Within r²SCAN+U, NaIn₂UI₆ [R3] is found to have an effective density of valence states at 300 K of 2.5e+20 per cm³, a distance to the next valence band of its spin of 0.01 eV and a distance to the valence top of the other spin of 0.71 eV.